compound  space group  case  measured  functional  remark  result
CaPd4Ge2  P42/mnm  Ag substituting for Pd, 1 in 16  -  r2SCAN meta-GGA  -  lattice parameter along the a axis 7.933 Å; lattice constant c 3.853 Å; mean distance between the dopant and its 9 nearest neighbours 2.778 Å; volumetric strain based on volume per atom 0.810 %
At2Br  -  I_{Br} defect in a sheet, 1/12 substitution  -  optB88-vdW  doubtful  EA 5.32 eV
Hf5W  Cmmm  -  -  PET-MAD-S 1.6 (machine-learned potential)  -  enthalpy of formation 0.09 eV atom⁻¹
γ-CuTi  -  -  a = 3.12, c = 5.9 Å (γ, B11)  r2SCAN meta-GGA  -  lattice parameter along the a axis 3.101 Å; lattice constant c 5.866 Å
hexagonal GaCuU  P6_3/mmc  (10-10) surface plane, film thickness 4.0 Å  -  PBEsol+SOC  -  work function Φ 4.63 eV
KCdSbCl6  P312  (11-20) surface, 10.3 Å film  -  r2SCAN meta-GGA  -  ionization potential 7.23 eV
La2Co3Ir  R-3m  -  -  r2SCAN meta-GGA  doubtful: the cells may be in different spin or electronic states, so their differences needn't come from the stated change  mixing enthalpy with respect to Fd-3m LaIr2 and Fd-3m LaCo2 50.52 meV/atom
tetragonal Al3Sc2La  P4/mmm  (110) surface plane, film thickness 9.8 Å  -  r2SCAN+SOC  -  density of electronic states g(E) within roughly 0.2 eV on either side of the Fermi level 0.508 states/eV per atom
tetragonal Zn4Pd5Zr  P4/mmm  (101) surface plane, film thickness 11.8 Å  -  HSEsol  doubtful: it includes the strain energy of another functional's geometry  surface energy σ 1.84 J/m2
hexagonal Pt2Si3  P6_3/mmc  Fe_{Si} defect (6-fold site), 16.7% Fe-doped  -  r2SCAN meta-GGA  -  density of electronic states g(E) within roughly 0.4 eV on either side of the Fermi level 0.340 states/eV per atom; spin polarization near the Fermi level 3.99 %; total magnetization of the cell 3.137 μB; max. atomic spin moment m_s 3.330 μB
K2NiF4-type VSr2O4  -  -  -  r2SCAN+rVV10  -  density of electronic states g(E) within roughly 0.4 eV on either side of the Fermi level 0.266 states/eV per atom; spin polarization near the Fermi level 94.72 %; max. atomic spin moment m_s 0.856 μB
tetragonal AlGaFe6  P4/mmm  Pb_{Al} defect, 1/4 substitution  -  r2SCAN meta-GGA  -  density of electronic states g(E) within roughly 0.4 eV on either side of the Fermi level 0.466 states/eV per atom; spin polarization near the Fermi level -33.72 %; total magnetization of the cell 58.51 μB; max. atomic spin moment m_s 2.623 μB
tetragonal TaTiC2  P4mm  vanadium-on-Ta substitution (site 3 of 3), 1/12 substitution  -  r2SCAN meta-GGA  -  density of electronic states g(E) within roughly 0.4 eV on either side of the Fermi level 0.284 states/eV per atom
tetragonal Pt5Mg2As2  P4/mmm  -  -  LAK  doubtful: it relaxed to a cell whose proportions differ from the given one's by over 8%  enthalpy of formation -0.48 eV atom⁻¹
CaYPt2  -  (110) film, about 10 Å thick (on the ordered crystal's own axes)  -  r2SCAN meta-GGA  -  density of electronic states g(E) within roughly 0.2 eV on either side of the Fermi level 0.461 states/eV per atom
hexagonal Ga3Ba2Si  P-6m2  Vac_{Ga}⁰ defect (site 1 of 3), 24-atom supercell  -  HSE06 hybrid DFT  -  density of electronic states g(E) within roughly 0.4 eV on either side of the Fermi level 0.442 states/eV per atom
V2W5Mo5  C2/m  neutral Mo vacancy (site 3 of 3), 36-atom cell  -  HSE06 hybrid DFT  -  density of electronic states g(E) within roughly 0.4 eV on either side of the Fermi level 0.432 states/eV per atom
monoclinic Ni5V  C2/m  (110) surface plane, film thickness 12.5 Å  -  N12  -  density of electronic states g(E) within roughly 0.2 eV on either side of the Fermi level 1.031 states/eV per atom
cubic MoWNb2  Fm-3m  (110) surface plane, film thickness 6.8 Å  -  BEEF-vdW  -  work function Φ 4.79 eV
cubic CoFeMnV  F-43m  -  -  PBEsol+DMFT  -  largest local d moment surviving at long times in the paramagnet 2.077 μB; largest instantaneous d-shell magnetic moment 2.779 μB
hexagonal SnCu3  P6_3/mmc  (10-10) surface plane, film thickness 14.3 Å  -  HSE06 hybrid DFT  doubtful: the k-mesh, or the interpolation on it, may be too coarse  work function Φ 4.40 eV
trigonal Al2ZnNi2  P-3m1  (0001) surface plane, film thickness 9.7 Å  -  r2SCAN meta-GGA  -  average nearest-neighbor distance ⟨d_NN⟩ 2.405 Å; slab thickness between the outermost nuclei 8.073 Å; shortest interatomic distance d_min 2.387 Å
orthorhombic Ga2In2As3Sb  Pmm2  Sb_{Ga}⁰ defect (next to 2 As and 2 Sb), 32-atom supercell  -  r2SCAN meta-GGA  -  average outward relaxation of the first-neighbor shell around the defect 0.208 Å; largest displacement of a host atom 0.431 Å
monoclinic Ni5Ti5Ge6  Pm  -  -  r2SCAN meta-GGA  -  density of electronic states g(E) within roughly 0.4 eV on either side of the Fermi level 0.637 states/eV per atom